Crystal; Symmetry; System; Theory; Remark; Result
tetragonal AgBa2TeO6; I4/m, tetragonal; (1 1 2) facet, outermost layer O, subsurface O and O, from the bulk band edges; DFT-HSE06; -; ionization energy 7.01 eV
alpha-quartz silicon(IV) oxide; -; complex of sulfur on the oxygen site and a silicon vacancy defect; DFT-HSE06; -; "transition level above valence band (+2/0) 3.84 eV; transition level below conduction band (+2/0) 3.95 eV; transition level above valence band (0/-2) 5.43 eV; transition level below conduction band (0/-2) 2.35 eV"
hexagonal AlMnSm3S7; P63, hexagonal; (11-20) facet, outermost layer half a layer of S, subsurface S (out of SmS2), Sm, SmS (out of SmS2), half a layer of S and Sm, from the bulk band edges; DFT-r2SCAN; 4f levels left out; ionization energy 5.94 eV
antiperovskite K3OI; -; potassium self-interstitial; r2SCAN+rVV10 with HSE06 band edges; -; "transition level above valence band (+1/0) 2.30 eV; transition level below conduction band (+1/0) 0.08 eV"
cubic boron nitride; -; complex of carbon on the boron site and magnesium on the boron site; DFT-HSE06; shallow levels aren't counted; "highest stable charge 1 e; lowest stable charge -2 e"
BaBi2O4; C2/m; (201) surface, ending in Bi over O; r2SCAN+rVV10; -; tensile surface stress averaged over directions 0.0 N/m
monoclinic Sr3Si2As4; C2/c, monoclinic; silicon vacancy defect; r2SCAN+rVV10 with HSE06 band edges; further charges may be stable; "zero phonon line (hole capture at charge 0) 0.80 eV; relaxation energy (hole capture at charge 0) 0.53 eV; mean phonon energy (hole capture at charge 0) 15 meV; lower bound on the Huang Rhys factor (hole capture at charge 0) 35.8; classical barrier to nonradiative capture (hole capture at charge 0) 0.03 eV"
BaGeSiS4; P21/m; Pm on Ge's site, in the growth that favours it most; r2SCAN+rVV10 with HSE06 band edges; -; formation energy with Fermi level in mid gap 1.48 eV